| Formula | Case | Theory | ¹⁴N nuclear quadrupole coupling constant [MHz] | net spin within the atom's Voronoi cell [electrons] |
|---|---|---|---|---|
| aluminum nitride | Mo dopant on an Al site (MoAl), charge +2, spin 1/2, about Cs symmetry, nucleus: N with 1 Mo at 1.91 Å and 3 Al at 1.94 to 1.97 Å, 1.91 Å from the atom with the most spin, mean of 2 alike | r2SCAN on HSE06 geometries | -0.76 | 0.046 |